Relaxed structures from a DFT study of S on Si's site next to a vacancy of Si in Si (Fd-3m)

They can include metastable forms and reference structures, such as a clean host or a free molecule. Learned potentials proposed many of the starting structures, and made any amorphous part.

A periodic cell (SSi254, charge -1, net moment 1 μB), relaxed in HSE06:
255
Lattice="-10.8781 10.8781 10.8781 10.8781 -10.8781 10.8781 10.8781 10.8781 -10.8781" pbc="T T T"
Si 8.176 10.875 -8.156
Si 9.517 6.799 -6.798
Si 6.811 9.527 -6.809
Si 12.237 9.515 -6.796
Si 8.155 8.156 -5.437
Si 13.599 8.156 -5.436
Si 5.415 10.791 -5.401
Si 8.154 13.584 -5.433
Si 5.439 16.309 -5.435
Si 4.072 4.116 -4.064
Si 6.814 6.782 -4.064
Si 12.237 6.796 -4.077
Si 9.517 9.517 -4.08
Si 6.782 12.212 -4.097
Si 4.083 14.945 -4.076
Si 5.403 8.151 -2.781
Si 5.429 2.733 -2.727
Si 16.316 2.713 -2.714
Si 8.175 5.434 -2.715
Si 13.601 5.438 -2.719
Si 10.881 8.164 -2.718
Si 8.149 10.873 -2.722
Si 5.436 13.568 -2.724
Si 2.72 16.307 -2.722
Si 4.074 1.369 -1.365
Si 6.796 4.083 -1.364
Si 12.236 4.079 -1.36
Si 17.675 4.077 -1.358
Si 4.072 6.782 -1.395
Si 9.523 6.802 -1.357
Si 6.77 9.498 -1.395
Si 4.053 12.157 -1.439
Si 9.513 12.236 -1.36
Si 6.794 14.942 -1.363
Si 4.081 17.67 -1.36
Si 16.294 -0.007 0.035
Si 2.71 2.724 -0.004
Si 8.152 2.724 -0.005
Si 13.602 2.721 -0.002
Si 19.033 2.716 0.003
Si 5.43 5.446 -0.013
Si 10.883 5.446 0.001
Si 16.316 5.433 0.006
Si 2.723 8.15 -0.028
Si 8.147 8.164 -0.016
Si 5.433 10.868 -0.026
Si 2.73 13.549 -0.043
Si 5.443 16.308 -0.001
Si 2.718 19.032 -0.005
Si 9.493 -1.328 1.346
Si 6.78 1.37 1.349
Si 12.205 1.376 1.342
Si 1.359 6.801 1.344
Si 6.793 6.801 1.35
Si 4.075 9.511 1.342
Si 1.359 12.225 1.342
Si 6.793 12.231 1.345
Si 4.076 14.93 1.335
Si 14.952 -1.403 1.411
Si 1.363 1.359 1.36
Si 17.681 1.351 1.368
Si 4.074 4.084 1.351
Si 9.508 4.091 1.352
Si 14.957 4.072 1.369
Si 12.242 6.801 1.365
Si 9.512 9.519 1.352
Si 1.36 17.664 1.35
Si -1.351 20.395 1.355
Si 10.85 -2.672 2.711
Si 2.717 -0.003 2.722
Si 8.124 0.007 2.711
Si 13.553 0.017 2.701
Si 0.003 2.722 2.719
Si 5.427 2.726 2.718
Si 10.867 2.74 2.714
Si 16.294 2.683 2.726
Si 2.717 5.445 2.712
Si 8.152 5.448 2.717
Si 13.6 5.439 2.725
Si -0.002 8.154 2.711
Si 5.438 8.164 2.712
Si 10.876 8.163 2.719
Si 2.724 10.875 2.709
Si 8.162 10.886 2.716
Si 0.002 13.59 2.709
Si 5.451 13.601 2.712
Si 2.722 16.3 2.704
Si 0.003 19.029 2.716
Si 16.297 -2.759 2.802
S 12.159 -1.281 4
Si 9.493 1.373 4.047
Si 9.565 -4.073 4.138
Si 6.788 -1.364 4.083
Si 14.952 1.307 4.122
Si -1.351 1.364 4.08
Si 4.075 1.361 4.081
Si 1.363 4.084 4.077
Si 6.795 4.081 4.076
Si 12.239 4.078 4.084
Si 17.664 4.058 4.083
Si -1.365 6.793 4.075
Si 4.081 6.801 4.074
Si 9.518 6.8 4.08
Si -4.078 9.522 4.077
Si 1.358 9.517 4.073
Si 6.801 9.521 4.075
Si -1.366 12.244 4.078
Si 4.085 12.237 4.072
Si 1.36 14.951 4.073
Si 4.076 17.667 4.075
Si 14.874 -3.799 4.386
Si 16.283 -5.379 5.444
Si 8.152 -2.721 5.44
Si 0.003 0.003 5.447
Si 5.434 0.001 5.443
Si 10.85 0.007 5.391
Si 2.718 2.723 5.443
Si 8.151 2.721 5.445
Si 13.599 2.71 5.437
Si -0.002 5.437 5.44
Si 5.437 5.441 5.441
Si 10.877 5.438 5.441
Si -2.721 8.156 5.436
Si 2.717 8.157 5.437
Si 8.158 8.161 5.441
Si -0.002 10.878 5.434
Si 5.438 10.875 5.438
Si -2.731 13.612 5.434
Si 2.723 13.594 5.434
Si 0.003 16.315 5.434
Si 10.947 -5.382 5.538
Si 14.868 -1.672 6.519
Si 12.433 -3.915 6.642
Si 9.525 -6.783 6.788
Si 6.798 -4.086 6.805
Si 4.076 -1.356 6.809
Si 9.565 -1.419 6.793
Si 12.286 1.288 6.773
Si 1.36 1.369 6.811
Si 6.802 1.352 6.804
Si -1.361 4.076 6.801
Si 4.081 4.079 6.805
Si 9.527 4.065 6.801
Si -4.075 6.795 6.803
Si 1.36 6.796 6.8
Si 6.803 6.795 6.802
Si 12.239 6.797 6.801
Si -6.798 9.523 6.796
Si -1.36 9.517 6.797
Si 4.081 9.511 6.798
Si 9.514 9.522 6.804
Si -4.086 12.248 6.796
Si 1.364 12.232 6.796
Si 6.796 12.235 6.798
Si -1.355 14.954 6.795
Si 4.08 14.952 6.8
Si 13.664 -0.177 8.015
Si 13.537 -5.395 8.115
Si 10.943 -2.818 8.106
Si 8.192 -0.013 8.132
Si 10.892 2.669 8.127
Si -2.727 10.88 8.149
Si 10.873 -8.147 8.16
Si 8.161 -5.445 8.164
Si 5.441 -2.72 8.161
Si 2.722 0.015 8.175
Si 0.001 2.732 8.178
Si 5.443 2.72 8.168
Si -2.716 5.433 8.168
Si 2.72 5.441 8.168
Si 8.162 5.43 8.164
Si -5.441 8.156 8.156
Si -0.002 8.156 8.159
Si 5.44 8.154 8.166
Si 10.876 8.158 8.159
Si 2.722 10.872 8.158
Si 8.147 10.877 8.172
Si 0.004 13.596 8.151
Si 9.519 -9.516 9.517
Si 12.247 -6.786 9.505
Si 4.08 -4.081 9.524
Si 9.522 -4.069 9.505
Si 1.36 -1.353 9.525
Si 6.814 -1.36 9.509
Si 12.242 -1.393 9.461
Si 9.527 1.345 9.514
Si 4.076 1.384 9.545
Si 12.24 4.048 9.498
Si 1.362 4.099 9.549
Si 6.794 4.082 9.533
Si -1.351 6.796 9.532
Si 4.083 6.795 9.53
Si 9.518 6.796 9.521
Si -9.515 9.52 9.513
Si -4.083 9.521 9.516
Si 1.361 9.514 9.519
Si 6.787 9.514 9.539
Si -1.37 12.246 9.505
Si 4.079 12.228 9.525
Si 10.901 -0.026 10.848
Si 10.873 -5.441 10.866
Si 2.722 -2.715 10.882
Si 8.16 -2.728 10.877
Si 0.002 0.011 10.886
Si 5.45 0.007 10.874
Si -2.714 2.723 10.884
Si 8.164 2.713 10.874
Si 2.73 2.762 10.926
Si 5.437 5.443 10.906
Si 10.879 5.419 10.865
Si 0.013 5.471 10.929
Si -2.727 8.153 10.876
Si 2.721 8.161 10.887
Si 8.156 8.152 10.889
Si -10.875 10.879 10.875
Si -5.451 10.88 10.871
Si -0.011 10.883 10.857
Si 9.519 -6.798 12.235
Si 6.795 -4.079 12.242
Si 4.085 -1.353 12.238
Si 9.522 -1.359 12.225
Si 6.793 1.374 12.244
Si 9.514 4.078 12.239
Si -4.076 6.793 12.246
Si -6.803 9.516 12.236
Si 1.359 1.378 12.251
Si -1.351 4.083 12.252
Si 4.054 4.158 12.318
Si 1.408 6.824 12.309
Si 6.785 6.815 12.26
Si 8.147 -5.453 13.598
Si 5.437 -2.719 13.601
Si 2.723 0.01 13.601
Si 8.162 0.003 13.59
Si 5.433 2.745 13.607
Si 0.024 2.751 13.624
Si 8.15 5.441 13.601
Si -2.686 5.465 13.611
Si -5.445 8.154 13.596
Si 2.788 5.583 13.774
Si 4.081 -4.079 14.965
Si 1.358 -1.354 14.958
Si -1.355 1.374 14.957
Si 4.074 1.377 14.964
Si -4.063 4.088 14.957
Si 1.365 4.139 14.991
Si 6.772 4.113 14.977
Si 2.717 -2.718 16.318
Si -0.002 0.009 16.321
Si 5.438 0.007 16.312
Si -2.717 2.723 16.326
Si 2.723 2.748 16.326
Si -5.437 5.436 16.317
Si 1.359 1.375 17.674
Si 2.717 0.007 19.03

A periodic cell (SSi254, charge +1, net moment 1 μB), relaxed in DD-r2SCAN (8.5% exact exchange):
255
Lattice="-10.8755 10.8755 10.8755 10.8755 -10.8755 10.8755 10.8755 10.8755 -10.8755" pbc="T T T"
Si 10.876 8.161 -8.16
Si 8.158 10.881 -8.16
Si 6.805 9.518 -6.798
Si 10.867 5.438 -5.436
Si 8.162 8.159 -5.438
Si 5.442 10.877 -5.443
Si 8.144 13.596 -5.425
Si 5.439 16.301 -5.425
Si 6.802 6.793 -4.082
Si 12.231 6.799 -4.08
Si 9.521 9.519 -4.078
Si 6.793 12.231 -4.071
Si 4.074 14.95 -4.071
Si 8.152 5.434 -2.714
Si 13.589 5.435 -2.725
Si 5.444 8.16 -2.727
Si 10.879 8.159 -2.715
Si 8.161 10.877 -2.719
Si 5.437 13.594 -2.712
Si 2.72 16.318 -2.719
Si 4.077 1.361 -1.357
Si 14.954 1.36 -1.361
Si 6.789 4.07 -1.358
Si 12.233 4.067 -1.371
Si 17.67 4.076 -1.373
Si 4.086 6.79 -1.376
Si 9.517 6.795 -1.361
Si 6.806 9.514 -1.364
Si 4.078 12.236 -1.362
Si 1.36 4.099 -1.344
Si 6.774 14.931 -1.309
Si 0 0.012 0.003
Si 5.436 0.001 -0.001
Si 10.873 0.01 0.02
Si 2.709 2.724 0.004
Si 8.152 2.709 -0.007
Si 13.594 2.719 -0.002
Si 19.027 2.72 -0.016
Si 5.424 5.438 0.005
Si 10.877 5.431 -0.007
Si 16.314 5.433 -0.016
Si 2.745 8.2 -0.044
Si 8.159 8.154 0
Si 0.043 10.902 -0.044
Si 5.454 10.885 -0.011
Si 2.727 13.612 -0.011
Si 8.16 13.584 0.022
Si 5.427 16.317 0.022
Si 1.385 6.859 1.308
Si -1.298 9.542 1.308
Si 4.105 9.523 1.343
Si 1.366 12.262 1.343
Si 9.509 -1.353 1.372
Si 14.963 -1.358 1.369
Si 20.389 -1.355 1.354
Si 4.073 -1.349 1.362
Si 1.346 1.383 1.374
Si 6.776 1.374 1.361
Si 12.236 1.369 1.369
Si 17.675 1.363 1.355
Si 4.029 4.11 1.369
Si 9.515 4.072 1.352
Si 14.957 4.081 1.355
Si 6.797 6.793 1.356
Si 12.238 6.795 1.354
Si 9.519 9.518 1.356
Si 6.802 12.227 1.373
Si 4.07 14.96 1.373
Si 1.361 17.676 1.356
S 0.08 8.237 2.623
Si 5.428 -2.71 2.724
Si 10.873 -2.721 2.723
Si 16.32 -2.72 2.723
Si 2.706 0.016 2.72
Si 8.141 0.014 2.723
Si 13.591 -0.002 2.72
Si 5.404 2.745 2.721
Si 10.874 2.727 2.723
Si 16.305 2.712 2.712
Si -0.025 2.754 2.731
Si 8.155 5.433 2.715
Si 13.599 5.44 2.716
Si 5.44 8.155 2.716
Si 10.88 8.157 2.715
Si 2.742 10.9 2.673
Si 8.16 10.866 2.726
Si -0.002 13.597 2.716
Si 5.437 13.595 2.718
Si 2.709 16.317 2.726
Si 2.651 5.486 2.752
Si -2.671 10.808 2.752
Si 1.389 9.546 4.022
Si 4.072 -4.073 4.082
Si 9.514 -4.08 4.081
Si 1.356 -1.351 4.08
Si 12.232 -1.361 4.078
Si 6.769 -1.332 4.082
Si -1.37 1.372 4.083
Si 4.007 1.428 4.082
Si 9.51 1.367 4.077
Si 14.95 1.356 4.077
Si 6.787 4.083 4.076
Si 12.237 4.086 4.078
Si 17.657 4.063 4.089
Si 1.15 4.265 4.108
Si 4.074 6.804 4.078
Si 9.516 6.796 4.072
Si -3.892 9.307 4.108
Si 6.798 9.509 4.082
Si -1.353 12.231 4.078
Si 4.08 12.237 4.082
Si -4.074 14.944 4.076
Si 1.351 14.955 4.082
Si 6.795 14.952 4.083
Si -1.361 17.674 4.072
Si 2.717 -2.712 5.443
Si 8.141 -2.708 5.431
Si 13.598 -2.722 5.431
Si -0.005 0.011 5.436
Si 5.394 0.043 5.434
Si 10.872 0.004 5.431
Si 8.149 2.724 5.437
Si 13.595 2.723 5.432
Si 2.607 2.83 5.423
Si 5.427 5.439 5.439
Si 10.877 5.444 5.438
Si 2.677 8.133 5.418
Si 8.156 8.148 5.439
Si -5.327 10.764 5.423
Si -0.024 10.834 5.418
Si 5.431 10.867 5.434
Si -2.719 13.585 5.439
Si 2.71 13.589 5.434
Si 8.155 13.588 5.436
Si -5.433 16.306 5.437
Si 5.43 16.313 5.436
Si -0.332 5.717 5.452
Si -2.44 7.825 5.452
Si 6.791 -4.074 6.791
Si 12.239 -4.085 6.786
Si 9.509 -1.354 6.786
Si 14.961 -1.361 6.784
Si 4.076 -1.345 6.803
Si 1.341 1.388 6.791
Si 6.782 1.369 6.795
Si 12.233 1.367 6.784
Si -1.41 4.119 6.808
Si 4.046 4.094 6.791
Si 9.511 4.084 6.793
Si -4.038 6.747 6.808
Si 1.281 6.817 6.792
Si 6.791 6.793 6.799
Si 12.238 6.803 6.798
Si -1.34 9.438 6.792
Si -6.769 9.498 6.79
Si 4.048 9.516 6.779
Si 9.517 9.512 6.795
Si -4.064 12.204 6.791
Si 1.359 12.205 6.779
Si 6.793 12.229 6.794
Si -6.788 14.939 6.795
Si -1.364 14.948 6.799
Si 4.072 14.95 6.793
Si 8.152 -5.442 8.141
Si 13.596 -5.443 8.149
Si 10.876 -2.718 8.134
Si 8.151 0.002 8.149
Si 13.607 0.014 8.13
Si -0.013 2.748 8.146
Si 10.878 2.726 8.148
Si 2.681 5.449 8.139
Si -5.409 8.144 8.146
Si 5.417 8.153 8.143
Si -2.708 10.839 8.139
Si -0.005 13.574 8.143
Si 5.433 13.591 8.148
Si 10.88 -8.149 8.163
Si 5.445 -2.714 8.163
Si 2.711 0.018 8.151
Si 5.419 2.726 8.15
Si -2.751 5.406 8.228
Si 8.152 5.434 8.161
Si 0.02 8.178 8.218
Si 10.877 8.16 8.16
Si -8.139 10.868 8.151
Si 2.714 10.871 8.163
Si 8.154 10.871 8.151
Si -5.431 13.576 8.15
Si 4.076 -4.078 9.509
Si 9.516 -4.077 9.488
Si 1.365 -1.352 9.517
Si 6.817 -1.358 9.531
Si 12.246 -1.348 9.469
Si -1.363 1.373 9.511
Si 4.079 1.359 9.518
Si 9.508 1.368 9.5
Si 1.351 4.084 9.518
Si 6.788 4.071 9.517
Si 12.232 4.087 9.512
Si -6.784 6.795 9.511
Si -1.363 6.794 9.537
Si 4.056 6.798 9.506
Si 9.513 6.799 9.515
Si -9.509 9.522 9.517
Si -4.073 9.509 9.518
Si 6.785 9.515 9.505
Si -1.359 12.214 9.506
Si 1.374 9.531 9.559
Si 10.846 -5.409 10.889
Si 2.73 -2.718 10.878
Si 8.185 -2.748 10.889
Si 0.003 0.007 10.871
Si 5.443 -0.009 10.88
Si 2.719 2.718 10.874
Si 8.156 2.706 10.881
Si 0.001 5.437 10.89
Si 5.427 5.434 10.868
Si 10.873 5.441 10.875
Si -8.15 8.16 10.871
Si -2.72 8.158 10.89
Si 2.728 8.155 10.895
Si 8.149 8.159 10.869
Si 5.438 10.876 10.873
Si 9.494 -6.789 12.238
Si 6.805 -4.1 12.238
Si 4.102 -1.373 12.25
Si 6.829 1.311 12.244
Si 1.369 1.354 12.238
Si -1.355 4.075 12.248
Si 4.092 4.058 12.237
Si 9.512 4.078 12.232
Si -4.082 6.803 12.248
Si 1.366 6.79 12.247
Si 6.791 6.796 12.227
Si 8.113 -5.481 13.59
Si 5.473 -2.744 13.606
Si 2.735 -0.012 13.595
Si 0.009 2.71 13.6
Si 5.463 2.686 13.596
Si -2.721 5.436 13.6
Si 2.732 5.422 13.598
Si 8.151 5.437 13.59
Si 4.09 -4.089 14.958
Si 1.367 -1.362 14.956
Si 4.146 1.289 14.958
Si -1.355 1.353 14.957
Si 1.386 4.051 14.957
Si 4.085 6.791 14.953
Si 2.729 -2.723 16.311
Si 0.007 -0.002 16.319
Si 2.762 2.676 16.31
Si 0.01 5.423 16.306
Si 1.373 1.358 17.679
Si -1.356 4.073 17.667
Si -1.359 1.357 20.384

A periodic cell (SSi254), relaxed in DD-r2SCAN (8.5% exact exchange):
255
Lattice="-10.8755 10.8755 10.8755 10.8755 -10.8755 10.8755 10.8755 10.8755 -10.8755" pbc="T T T"
Si 10.872 8.158 -8.155
Si 9.513 6.796 -6.797
Si 6.8 9.51 -6.8
Si 9.507 12.237 -6.797
Si 10.878 5.443 -5.424
Si 8.159 8.156 -5.434
Si 10.869 10.879 -5.44
Si 8.117 13.559 -5.422
Si 9.514 4.079 -4.073
Si 14.954 4.078 -4.072
Si 6.798 6.793 -4.078
Si 12.253 6.796 -4.056
Si 9.524 9.512 -4.073
Si 6.783 12.204 -4.064
Si 4.094 14.957 -4.081
Si 16.312 2.719 -2.716
Si 8.154 5.438 -2.71
Si 13.626 5.441 -2.687
Si 5.439 8.159 -2.722
Si 10.886 8.157 -2.707
Si 8.16 10.867 -2.713
Si 5.439 13.59 -2.714
Si 2.729 16.318 -2.726
Si 4.076 1.362 -1.356
Si 6.788 4.079 -1.351
Si 12.242 4.071 -1.362
Si 4.08 6.792 -1.369
Si 9.521 6.796 -1.353
Si 6.803 9.509 -1.356
Si 4.078 12.238 -1.362
Si 9.514 1.369 -1.345
Si 1.357 4.096 -1.337
Si 6.782 14.939 -1.328
Si 5.434 0.004 0.005
Si 10.876 0.006 0.008
Si 2.709 2.716 0.006
Si 8.152 2.729 0.012
Si 13.605 2.724 0.003
Si 19.032 2.702 -0.017
Si 5.421 5.44 0.011
Si 10.883 5.435 0.002
Si 2.735 8.197 -0.035
Si 8.157 8.152 0.007
Si 0.042 10.913 -0.038
Si 5.449 10.883 -0.008
Si 2.729 13.617 -0.012
Si 8.16 13.588 0.009
Si 1.378 6.848 1.316
Si 4.095 9.526 1.35
Si 9.521 9.527 1.348
Si -1.295 9.556 1.319
Si 1.366 12.275 1.345
Si 4.078 -1.359 1.365
Si 9.509 -1.352 1.365
Si 1.358 1.346 1.363
Si 6.776 1.378 1.367
Si 12.24 1.365 1.364
Si 17.671 1.354 1.354
Si 4.027 4.108 1.369
Si 9.516 4.085 1.366
Si 14.977 4.082 1.363
Si 6.792 6.795 1.365
Si 12.249 6.798 1.36
Si 6.803 12.232 1.367
Si 4.076 14.965 1.369
Si 1.356 17.675 1.361
S 0.086 8.253 2.623
Si 5.437 -2.717 2.723
Si 10.872 -2.72 2.718
Si 2.717 -0.002 2.723
Si 8.143 0.013 2.721
Si 13.595 -0.002 2.72
Si 19.032 -0.003 2.716
Si -0.001 2.707 2.705
Si 5.402 2.742 2.724
Si 10.878 2.725 2.723
Si 16.323 2.718 2.721
Si 8.152 5.438 2.726
Si 13.615 5.443 2.722
Si 5.428 8.154 2.722
Si 10.883 8.165 2.711
Si 2.735 10.91 2.679
Si 8.157 10.869 2.724
Si -0.005 13.607 2.719
Si 5.439 13.598 2.717
Si 2.713 16.319 2.727
Si 2.639 5.462 2.756
Si -2.679 10.817 2.765
Si -2.443 5.384 2.965
Si 1.378 9.56 4.028
Si 4.077 -4.074 4.085
Si 9.513 -4.079 4.08
Si 1.358 -1.36 4.086
Si 12.231 -1.36 4.076
Si 6.774 -1.336 4.083
Si 4.011 1.416 4.085
Si 9.51 1.367 4.078
Si 14.959 1.357 4.075
Si -4.049 4.063 4.074
Si 6.781 4.083 4.083
Si 12.244 4.085 4.075
Si 1.127 4.234 4.095
Si 4.053 6.8 4.075
Si 9.518 6.804 4.072
Si 6.792 9.511 4.081
Si -1.356 12.244 4.081
Si 4.08 12.244 4.084
Si 1.355 14.96 4.085
Si -3.901 9.344 4.156
Si -0.588 5.735 5.141
Si 5.436 -5.437 5.442
Si 8.144 -2.709 5.435
Si 13.589 -2.726 5.432
Si 5.399 0.035 5.436
Si 10.872 0.005 5.433
Si 16.308 -0.012 5.433
Si 8.146 2.721 5.441
Si 13.605 2.726 5.433
Si 2.601 2.82 5.4
Si -5.399 5.429 5.446
Si 5.412 5.438 5.437
Si 10.88 5.444 5.432
Si 2.639 8.12 5.413
Si 8.152 8.149 5.437
Si -5.341 10.796 5.429
Si -0.039 10.847 5.432
Si 5.421 10.865 5.436
Si -2.723 13.597 5.442
Si 2.712 13.596 5.441
Si 8.154 13.585 5.438
Si -5.439 16.31 5.438
Si 2.724 -2.715 5.451
Si -2.443 7.91 5.492
Si 1.127 6.781 6.643
Si -1.442 4.155 6.721
Si 6.796 -4.073 6.801
Si 12.231 -4.085 6.791
Si 9.508 -1.353 6.792
Si 14.952 -1.368 6.787
Si 4.081 -1.348 6.814
Si 1.338 1.392 6.782
Si 6.778 1.366 6.803
Si 12.236 1.37 6.784
Si 4.019 4.096 6.78
Si 9.511 4.087 6.789
Si -4.049 6.801 6.813
Si 6.781 6.793 6.793
Si 12.244 6.801 6.79
Si -6.774 9.512 6.794
Si -1.385 9.506 6.833
Si 4.027 9.506 6.767
Si 9.516 9.509 6.791
Si -4.074 12.229 6.802
Si 1.357 12.213 6.78
Si 6.788 12.227 6.797
Si -6.797 14.948 6.798
Si 10.87 -2.718 8.144
Si 2.707 0.022 8.149
Si 13.604 0.013 8.134
Si 5.403 2.733 8.143
Si 10.878 2.729 8.146
Si -0.035 2.787 8.089
Si 2.601 5.475 8.056
Si 5.402 8.151 8.133
Si 8.152 10.864 8.147
Si 10.875 -8.15 8.167
Si 8.153 -5.442 8.154
Si 13.588 -5.441 8.155
Si 5.455 -2.715 8.181
Si 8.149 -0.003 8.163
Si -2.758 5.422 8.193
Si 8.146 5.435 8.155
Si -5.428 8.154 8.158
Si -0.001 8.171 8.169
Si 10.878 8.153 8.151
Si -8.146 10.873 8.151
Si -2.719 10.893 8.174
Si 2.709 10.87 8.159
Si -5.439 13.592 8.157
Si -0.001 13.584 8.15
Si 6.801 -6.801 9.522
Si 9.52 -4.081 9.507
Si 1.377 -1.354 9.523
Si 12.241 -1.345 9.477
Si -1.359 1.393 9.483
Si 4.078 1.357 9.519
Si 9.507 1.374 9.502
Si 1.338 4.094 9.484
Si 6.778 4.073 9.51
Si 12.236 4.092 9.506
Si -6.792 6.8 9.518
Si -1.369 6.797 9.515
Si 4.011 6.791 9.46
Si 9.51 6.797 9.509
Si -9.511 9.512 9.51
Si -4.08 9.521 9.521
Si 1.359 9.513 9.53
Si 6.776 9.509 9.498
Si 4.076 12.232 9.514
Si 9.514 12.22 9.507
Si 4.135 -4.086 9.569
Si 6.829 -1.372 9.56
Si 5.399 5.439 10.84
Si 10.836 -5.431 10.904
Si 8.196 -2.765 10.934
Si 2.749 -2.717 10.891
Si 0.004 0.02 10.856
Si 5.446 -0.01 10.885
Si 2.707 2.727 10.854
Si 8.149 2.713 10.879
Si -5.443 5.443 10.888
Si -0.007 5.44 10.872
Si 10.872 5.442 10.871
Si -8.156 8.156 10.877
Si -2.719 8.16 10.879
Si 2.717 8.153 10.878
Si 8.143 8.154 10.863
Si 5.434 10.871 10.872
Si 10.876 10.868 10.87
Si 5.534 -5.429 10.955
Si 9.49 -6.833 12.246
Si 6.829 1.316 12.248
Si 1.377 1.353 12.23
Si -1.351 4.073 12.239
Si 4.081 4.062 12.224
Si 9.509 4.084 12.229
Si -4.075 6.8 12.241
Si 1.358 6.79 12.236
Si 6.774 6.793 12.212
Si 4.078 9.511 12.235
Si 9.509 9.511 12.228
Si 4.135 -1.391 12.267
Si 6.974 -4.156 12.406
Si 5.526 -2.757 13.633
Si 2.749 -0.016 13.593
Si 0.011 2.707 13.594
Si 5.455 2.695 13.59
Si -2.716 5.434 13.596
Si 2.724 5.424 13.591
Si 8.144 5.441 13.585
Si 5.437 8.152 13.593
Si 6.796 4.075 14.949
Si 4.077 6.791 14.95
Si 4.112 -4.09 14.965
Si 1.374 -1.36 14.954
Si 4.135 1.307 14.962
Si -1.355 1.354 14.956
Si -4.077 4.079 14.958
Si 1.378 4.056 14.955
Si 2.739 -2.722 16.309
Si 0.008 -0.002 16.316
Si 2.75 2.687 16.31
Si 0.003 5.424 16.308
Si 1.367 1.362 17.68
Si -1.361 4.073 17.672
